Simulation summary

Formula  Space group  Case  Functional  Valence band maximum below the vacuum level [eV]
LaCoC2  Amm2  (110) surface, 11.8 Å film  BEEF-vdW  3.29